MnRb2I6(111) (space group Fm-3m, #225), 6.4 Å thick | PBEsol | maximum local spin moment: 3.189 Bohr magnetons
CrSrF4 (space group I4/mcm, #140) | LDA+U | maximum local spin moment: 3.809 Bohr magnetons
SrCoGe2O6 (space group C2/c), (001) surface, 10.5 Å film | HSE06 (remark: doubtful: the result may have an error that comes from the set-up or the analysis) | maximum local spin moment: 2.701 Bohr magnetons
VMgSiO5 (space group Cc, #9) | vdW-DF-cx | maximum local spin moment: 0.947 Bohr magnetons
AlCoF6(10-10) (space group R-3, #148), 7.2 Å thick | r²SCAN | maximum local spin moment: 3.212 Bohr magnetons
OsRuSrO6 (space group P312, #149) | r²SCAN (remark: doubtful: the run may have ended in a false, metastable or unconverged electronic or spin state) | maximum local spin moment: 0.000 Bohr magnetons
Pd6Pt6S23Cl (space group Cm, #8) | mBEEF | maximum local spin moment: 0.200 Bohr magnetons
MnMoAs, slab model of the (110) surface, thickness t ≈ 8 Å (ordered-cell indices) | EV93 | maximum local spin moment: 1.703 Bohr magnetons
NiCN2 (space group Cmcm), P substituting for N, 1 in 16 | r²SCAN | maximum local spin moment: 1.541 Bohr magnetons
Mn2PrGe2(100) (space group I4/mmm, #139), 3.9 Å thick | PBEsol | maximum local spin moment: 2.767 Bohr magnetons
Al4Mn3 (space group I4/mmm, #139), manganese-site zinc (8-fold site), on 1 of 15 sublattice sites | r²SCAN | maximum local spin moment: 3.511 Bohr magnetons
V2Ni2SrO8 (space group R-3, #148) | r²SCAN | maximum local spin moment: 1.622 Bohr magnetons
VRb2As2 (space group Ibam, #72) | optPBE-vdW | maximum local spin moment: 1.209 Bohr magnetons
CuGeO3 (space group P2_1/c, #14) | PBEsol | maximum local spin moment: 0.629 Bohr magnetons
PuI3 (space group Cmcm), sheet, 1 layer | LDA+U+SOC (remark: doubtful: differences from other cells or methods may come from unequal k-meshes, smearings or other settings) | maximum local spin moment: 4.741 Bohr magnetons | maximum absolute local orbital moment: 1.726 Bohr magnetons
Ni2GeO4 (space group Fd-3m) | PBEsol+U | maximum local spin moment: 1.712 Bohr magnetons [observed: ordered moment = 2.2 μB (spinel, for Ni, neutron diffraction)]